DFT results

Formula & Symmetry & Case & Functional & Remark & Result \\
\hline
(100) TlInSe surface & C2/m & 10.8 Å thick layer & DFT (LDA) & - & VBM depth below vacuum 3.67 eV \\
Pt5In & C2/m & - & PET-MAD-S 1.6 (machine-learned potential) & - & atomic volume 16.0 Å³/atom \\
CoGeO3 & C2/c & (001) surface, 7.4 Å film & PET-OMat-S (machine-learned potential) & - & surface energy γ 1.13 J m-2 \\
Ba6Mg2In & Fmmm & (110) surface, 11.2 Å film & r²SCAN+SOC & - & electron work function 2.40 eV \\
Ag3ScBi2 & C2/m & - & DFT-PBEsol & doubtful: the average over energy may be far from the value at the Fermi level itself, and can even change the other way & DOS within ~0.4 eV of EF 0.362 states/eV per atom \\
BaNi2Sn2O7 & I4/mmm & neutral Sn vacancy, 24-atom cell, from the pure elements & DFT-r2SCAN & not the ground state; doubtful: it includes the strain energy of another functional's geometry & defect formation energy 7.97 eV \\
Cu2Ti3CrS8 & R-3m & substitutional N impurity at the S site (NS) (next to 1 Cu and 3 Ti), site fraction 1/16 & DFT-r2SCAN & not the ground state; doubtful & spin polarization ratio near the Fermi energy -23.76 %; total spin magnetic moment of the cell 5.09 μ_B \\
Sc4AlN5 & I4/m & neutral Sc vacancy (VSc), cell size N_atoms = 30 & DFT-PBEsol & doubtful & total spin magnetic moment of the cell 1.016 μ_B \\
Sc3Pd2In4 & P-6 & neutral Sc-on-Pd antisite defect (ScPd) (next to 3 In and 6 Sc), cell size N_atoms = 27 & DFT-PBEsol & - & DOS within ~0.4 eV of EF 0.576 states/eV per atom \\
In2Al5GaSb2As6 & Fmm2 & - & PET-OMat-S (machine-learned potential) & - & longitudinal wave speed cL in a polycrystal 4.726 km s⁻¹; polycrystalline transverse sound velocity 2.680 km s⁻¹; θD from elastic constants 297.3 K \\
CoPtNi2 & I4/mmm & - & DFT-r2SCAN & - & lattice parameter a 3.617 Å; unit-cell parameter c 7.310 Å \\
Nb5Se4 & I4/m & substitutional Ga impurity at the Nb site (GaNb) (7-fold site), site fraction 1/15 & DFT-r2SCAN & - & lattice parameter a 9.923 Å; unit-cell parameter c 3.486 Å; avg. dopant–NN distance (7 neighbors) 2.798 Å; relative change in volume per atom 0.645 % \\
Cu2Rh2Al7 & C2/m & - & PET-OMat-S (machine-learned potential) & - & K0 118 GPa \\
LaIrGe & P213 & - & DFT-HSE06 & doubtful: it includes the strain energy of another functional's geometry & formation energy from the elements -0.97 eV per atom \\
MgPt6Sn & P4/mmm & neutral Pt-on-Sn antisite defect (PtSn), cell size N_atoms = 32 & DFT-PBEsol & - & DOS within ~0.4 eV of EF 0.799 states/eV per atom \\
Ba2Se3S & P1 & - & PBE0 & - & computed maximum bandgap in the neighbourhood of the Fermi energy 2.665 eV; computed highest occupied to lowest unoccupied eigenvalue gap 2.665 eV \\
LaAgZn2 & Fm-3m & (110) surface, 4.8 Å film & DFT-PBEsol & - & surface energy γ 0.94 J m-2 \\
rubidium tetrachlorochromate(II) & I4/mmm & (100) face, 9.9 Å thick layer & DFT-HSE06 & doubtful: it includes the strain energy of another functional's geometry & surface energy γ 0.14 J m-2 \\
(100) LaYBi surface & P4/nmm & 11.5 Å thick layer & HISS & - & electron work function 3.20 eV \\
RhPt4 & R-3m & - & DFT-r2SCAN & - & DOS within ~0.2 eV of EF 1.739 states/eV per atom \\
Ba3FeSn2O9 & P-3m1 & - & HSE03 & - & maximum site-projected spin moment 3.775 μ_B \\
LaAg3Zn2 & P6/mmm & neutral La self-interstitial (La_{i}), cell size N_atoms = 36 & DFT-HSE06 & doubtful: a label or description may not fit the structure that was computed & DOS within ~0.4 eV of EF 0.399 states/eV per atom \\
(001) Cs2PbCl2Br2 surface & I4/mmm & 8.9 Å thick layer & DFT-r2SCAN & - & surface energy γ 0.09 J m-2 \\
NbMn4P2 & P42/mnm & (001) surface, 9.0 Å film & HISS & - & DOS within ~0.4 eV of EF 0.351 states/eV per atom \\